formula; space group; case; functional; remark; result
hydroxylated monoclinic ZrO₂(001) with 7.5 bridging OH/nm²; -; reaction O-H* + MoO2Cl2 → O-MoO2Cl* + HCl (first ligand exchange), slab model with a 1.07 nm² lateral cell; transition-state theory on ωB97M-V//r2SCAN+rVV10; r2SCAN+rVV10 missed its lab check on barriers; "log10(k/s⁻¹) from the adsorbed state at 100 °C -8.8; log10(k/s⁻¹) from the adsorbed state at 200 °C -4.0; log10(k/s⁻¹) from the adsorbed state at 300 °C -0.8; log10(k/s⁻¹) from the adsorbed state at 400 °C 1.4"
hydroxylated m-HfO₂(001) with 7.6 bridging OH/nm²; -; "band of the bend of OH bonded to two Hf (mixed with the skeletal bend at OH bonded to two Hf; antisymmetric Hf-O stretch of OH bonded to two Hf; the 5th highest in wavenumber of 5 such; one mode per cell) at the reacting site after the step O-H* + HfCl4 → O-HfCl3* + HCl, computational cell 1.1 nm² in area"; rev-vdW-DF2; "such values missed their lab check in r2SCAN+rVV10; the product may have lower forms; less sure, as it couples to atoms that were held"; harmonic frequency ω 514 1/cm
diamond cubic Si; Fd3̄m; pair made of substitutional Se and substitutional Sn, charge 0, atom: Si with 3 Si at 2.32 to 2.34 Å and 1 Se at 2.53 Å, 2.5 Å from the defect; r2SCAN ΔSCF; "such values missed their lab check; one k-point can split like atoms by about 0.3 eV; the frozen core may make Si's shifts 10 to 20% too large"; initial-state Si 2p binding-energy shift with respect to the pristine crystal 0.44 eV
gaseous Si(SiH3)Cl2; -; name: dichloro(silyl)silicon; PBE0-D3(BJ)//ωB97X-D3(BJ); not checked against measurements; "vertical IP 8.30 eV; vertical electron affinity (VEA) 1.56 eV; EA_ad 2.35 eV; negative-ion vertical detachment energy 2.97 eV"
a-InGaZnO₄; -; "O atom (neighbours Ga at 1.93 Å (which has 4 O), In at 2.16 Å (5 O), In at 2.17 Å (6 O), In at 2.34 Å (6 O); 2.5 Å from the defect) at an O vacancy (charge 0; the missing O was bonded to 3 In and 1 Ga; nearest metals In at 1.8 Å, In at 2.0 Å, In at 2.2 Å, Ga at 2.4 Å and Ga at 3.3 Å)"; LAK with a full core hole on r2SCAN geometries; "such values missed their lab check; a learned potential made the glass"; "O K-edge XAS onset shift vs. the same atom in the defect-free structure -0.44 eV; shift in the center of gravity of the O K-edge absorption relative to the same atom without the defect -0.18 eV"
first-layer C_Si antisite with one dangling bond and three C nearest neighbors close to the SiO₂ interface on the polar surfaces of 4H-SiC (model 4); -; 0.9 Å into the 4H-SiC from interface 1, the Si face, (0001), of 4H-SiC against SiO2, total charge 0, reaction: C-H + H2O → C-OH + H2; r2SCAN + harmonic transition-state theory; "one path at one site in one model; only H's modes are counted; no tunnelling; not checked against measurements"; "hydrogen/deuterium rate ratio of the forward reaction at 125 °C 4.9; hydrogen/deuterium rate ratio of the forward reaction at 400 °C 2.6"
amorphous SiO2 with 4.1 OH per nm²; -; "reaction O-[C2H6ClSi]* + MoO2Cl2 → O-MoOCl2(O[C2H6ClSi])* at a full inhibitor layer of dichlorodimethylsilane (bound by SiMe2Cl2 + H* → SiC2H6Cl* + HCl; 2.8 per nm²), less one molecule per cell,, 1.45 nm² cell"; rev-vdW-DF2//r2SCAN+rVV10; "not checked against measurements; an unconfirmed saddle; one patch of a glass that a learned potential made; the slab has a lower form"; "ΔE_TS (vs. separated reactants) 1.36 eV; surface reaction barrier starting from the adsorbed state 1.87 eV"
the reaction CH3CH2C(O)CCHC* + O* → CH3CHC(O)CCHC* + OH* on Mo(110); -; -; RPBE//rev-vdW-DF2; not checked against measurements; reaction energy for separately adsorbed reactants and products 1.09 eV
B substituting for one Ru atom 2.3 Å beneath the stepped Ru(101̄5) surface; -; -; BEEF-vdW on rescaled rev-vdW-DF2 geometries; the same calculation in rev-vdW-DF2 missed its lab check on pure metals; "substitutional incorporation energy (B source: gaseous BH₃ minus 3/2 H₂, Ru sink: crystalline Ru) 0.29 eV; E_segr from a like site at 3.9 Å depth to this site (negative if exothermic) -0.76 eV"
a-InGaZnO (In:Ga:Zn = 1:3:2); -; "Zn atom (bonded to 4 O; 2.84 Å from the defect) at interstitial H (charge -1; as a hydroxyl; nearest metals Zn at 2.4 Å, Zn at 2.5 Å, Zn at 2.8 Å, In at 2.9 Å and Ga at 2.9 Å)"; LAK on r2SCAN geometries; "such values missed their lab check; a learned potential made the glass; metals trap two of the electrons, and in HSE06 such forms are almost never as stable as charge +1"; ⁶⁷Zn NQCC (C_Q) 13.2 MHz
interstitial O in amorphous In-Zn-O with an In/Zn atomic ratio of 5/1; -; site where the 0 charge state forms a peroxide anion, each O coordinated to two In, at 2.11 and 2.17 Å for one O and 2.12 and 2.16 Å for the other; DFT-HSE06; "a learned potential made the glass; not checked against measurements, and a related check on crystals missed; the RPA puts such levels lower in energy; one site in one model; includes a lasting rearrangement of the glass"; (0/2-) charge transition level below the CBM 0.44 eV
TiSi₂; Fddd; Ge substituting for Ti at the (001) stacking fault, shift vector 1/4[110], axes chosen so that b is shortest, a intermediate and c longest; DFT-r2SCAN; -; "Bader charge of Ge at the site nearest the fault plane -0.17 e; nearest-neighbour distance of Ge at the site closest to the fault plane 2.502 angstrom; net atomic charge of Ge from Bader analysis, far from the fault -0.09 e; d_NN(Ge) far from the fault 2.521 angstrom; defect relaxation volume away from the fault, in the bulk-like region 6.2 Å3"
atomic O adsorbed on chlorinated α-Al2O3(0001), with 5.1 terminal Cl and 5.1 bridging OH per nm²; -; adsorbate surface density 0.73 × 10¹⁸ m⁻²; ωB97M-V//r2SCAN+rVV10; "not checked against measurements; at best metastable, as a reacted form is lower in r2SCAN+rVV10; a bond of the surface opens"; "adsorbate binding energy E_b (more negative = stronger binding) -1.60 eV; adsorption energy referenced to half a gas-phase O₂ molecule 1.07 eV"
amorphous Si3N4 with 4.3 NH2 and 4.3 NH per nm²; -; reaction N-H* + TiBr4 → N-TiBr3* + HBr, 1.16 nm² cell, gas at 10 Pa; transition-state theory on HSE06-D3(BJ)//r2SCAN+rVV10; "r2SCAN+rVV10 missed its lab check on sticking probabilities; includes a surface proton's move; its edge-sharing tetrahedra may be unusually reactive; one patch of a glass that a learned potential made; the saddle may be that of another motion; the slab has a lower form"; "Arrhenius activation energy referenced to the adsorbed state at 250 °C 1.31 eV; log10[k(250 °C)/s⁻¹] for the adsorbed precursor state reacting 0.4"
amorphous indium zinc oxide with an atomic In:Zn ratio of 1:1; -; "O atom (neighbours Zn at 1.93 Å (which has 4 O), Zn at 1.98 Å (3 O), In at 2.18 Å (5 O), In at 2.44 Å (5 O); 2.83 Å from the defect) at an O vacancy holding two H (charge 0; as two H on metals; the missing O was bonded to 2 In and 1 Zn; nearest metals Zn at 1.9 Å, In at 2.0 Å, In at 2.1 Å, In at 3.1 Å and In at 3.4 Å)"; HSE06 ΔSCF on r2SCAN geometries; "not checked against measurements; a learned potential made the glass; includes a lasting rearrangement of the glass"; ΔBE(O 1s) relative to the O mean in the defect-free film 0.07 eV
gas-phase reaction AlCpCl2 → AlCl2 + Cp; -; -; optB88-vdW//PBE0-D3(BJ); not checked against measurements; heat of reaction, ΔH, at 298 K 300.4 kJ/mol
Mg–W pair (neutral atoms, isolated); -; head-on approach along the lowest potential curve found, at the stated c.m. energy; scalar-relativistic r2SCAN; "not checked against measurements; lacks spin-orbit coupling, which matters here"; "r_min at 1 eV 2.134 angstrom; r_min at 3 eV 1.945 angstrom; r_min at 10 eV 1.628 angstrom; r_min at 30 eV 1.313 angstrom; r_min at 100 eV 1.020 angstrom"
elementary step cyclo[C(CCH₃)CHCHCHCH]* → cyclo[C(CCH₃)CCHCHCH]* + H* on the Al/Ni-terminated NiAl(110) surface; -; -; harmonic transition-state theory on RPBE//rev-vdW-DF2; -; "log10 of the forward rate constant in s⁻¹ at 200 °C 7.9; log10 of the forward rate constant in s⁻¹ at 300 °C 8.8; log10 of the forward rate constant in s⁻¹ at 400 °C 9.5; log10(k_rev/s⁻¹) at 300 °C, per site at unit coverages 9.3"
gas-phase dissociation RhCp(CO)(py) → RhCp(py) + CO; -; py: pyridine; r2SCAN-D4//ωB97X-D3(BJ); not checked against measurements; bond dissociation energy at 0 K 1.67 eV
the gas-phase dissociative ionization e⁻ + Mn(OAc) → Mn + OAc⁺ (rearranged) + 2 e⁻; -; -; PBE0-D3(BJ)//ωB97X-D3(BJ); not checked against measurements; 0 K thermochemical threshold energy 11.64 eV
Ir(111) surface with a 1/4 ML (2×2) oxygen overlayer in fcc hollow sites; -; "C atom (in C10H9Ru; bonded to 2 C and Ru, and to Ir of the surface) of the adsorbed product of the step RuCp2 → C10H9Ru* + H* (RuCp2 dissociates at a C-H bond of a ring), adsorbed at a surface density of 0.98 × 10¹⁴ per cm²"; PBEsol ΔSCF on r2SCAN+rVV10 geometries; "its lab check passed, but had no case like this; the product may have lower forms"; E_B(C 1s) (E_F = 0, calibrated to one experimental line) 283.86 eV
GaN (P63mc) with Ge on 2.08% of the Ga sites (9.2×10²⁰ cm⁻³); -; periodic array of neutral dopants, at the undoped r2SCAN lattice, no spin-orbit coupling; TASK on r2SCAN geometries; not checked against measurements; "doping-induced valence band edge shift (aligned at the host cores) -0.040 eV; fraction of spectral weight preserved at the valence band edge 98 %; Ge contribution to the valence band maximum 0.1 %; ΔE_C on doping (host-core aligned) -0.101 eV; unfolded weight at the conduction band edge E_c 99 %; percentage contribution of germanium to the conduction band minimum (CBM) 1.7 %"
gas-phase dissociation Ru(EtCp)(dmpd) → Ru(EtCp) + dmpd; -; dmpd: 2,4-dimethylpentadienyl; ωB97M-V//ωB97X-D3(BJ); not checked against measurements; bond dissociation energy at 0 K 5.16 eV
Cu(100), with half a layer of Cl in fourfold hollows (c(2×2)); -; "surface Cl atom (bonded to 4 Cu; level with the surface's top heavy atom; one of 8 alike)"; r2SCAN+rVV10; -; bond length d(Cl-Cu) 2.43 angstrom
bond scission of adsorbed CH₂NH₂ that gives CH₂* and NH₂* on the Si-terminated (110) surface of Mo₃Si; -; -; RPBE//rev-vdW-DF2; not checked against measurements; reaction energy for separately adsorbed reactants and products -0.15 eV
(100) surface of β-ZrF₄; -; reaction Zr* + 4 F* + 3 CH4(g) → Zr vacancy + ZrF(CH3)3(g) + 3 HF(g) at a top Zr atom (originally bonded to 6 F), periodic surface cell, 1.54 nm² in area; HSE06-D3(BJ)//r2SCAN+rVV10; r2SCAN+rVV10 missed its lab check on which materials etch; ΔE_rxn per atom removed (overall reaction) 10.16 eV
wurtzite AlN; -; N-on-Al antisite defect, net spin moment: 0 μB for charge 0, 1 μB for charge -1, metastable defect configuration for charge 0; DD-r2SCAN; "a lower electronic state was found; such values missed their lab check"; "classical (Franck-Condon) emission energy for radiative electron capture at charge 0 2.67 eV; vertical electron photoionization energy of the defect in charge state -1 5.11 eV; photon energy of vertical emission on hole capture at charge -1, if radiative 1.53 eV; vertical hole photoionization energy of the defect in charge state 0 3.98 eV"
amorphous indium gallium oxide with an atomic In:Ga ratio of 3:1; -; "O atom (bonded to 2 In and 1 Ga; 3.82 Å from the defect) at an O vacancy holding one H (charge +1; as H on metal; the missing O was bonded to 4 In; nearest metals In at 2.0 Å, In at 2.4 Å, In at 2.5 Å, In at 2.6 Å and In at 3.2 Å)"; LAK on r2SCAN geometries; "such values missed their lab check; a learned potential made the glass"; ¹⁷O quadrupolar coupling constant C_Q 2.87 MHz
aqueous-phase Si–H hydrolysis of SiHF₂-H by H2O; -; model with 3 extra explicit waters, reacting associatively in pure water; ωB97M-V/SMD//B3LYP-D4; this method missed its lab check; "E_elec(RC) rel. to isolated reactants -11.9 kJ/mol; E_el(TS1) − E_el(separated reactants) for Si–O bond formation with H transfer 5.5 kJ/mol; E_elec of the Si–H cleavage/H-transfer transition state TS2 relative to the sum of the isolated reactant energies 28.7 kJ/mol; product complex (PC) electronic energy relative to infinitely separated reactants -95.8 kJ/mol"
Mg–As pair (neutral atoms, isolated); -; ΔE = E_pair − ΣE_atom, lowest electronic state identified; scalar-relativistic MP2; not checked against measurements; "E_int at R = 2 Å 0.930 eV; E_int at R = 2.4 Å -0.284 eV"
bond scission in CH₂C* to give CH₂* and C* on a β-Mo₂N(001) slab terminated by Mo and N atoms; -; -; r2SCAN+rVV10//rev-vdW-DF2; the same calculation in rev-vdW-DF2 missed its lab check; barrier height from the adsorbed reactant to the transition state 1.27 eV
wurtzite Al0.75Sc0.25N with Zn on 8.33% of the cation sites and Ti on 8.33% of the cation sites; -; stress-free, one quasi-random Al28Sc12Ti4Zn4N48 cell; DFT-HSE06; -; "static dielectric constant perpendicular to c at fixed strain 9.85; static dielectric tensor component ε_33 at fixed strain 13.87"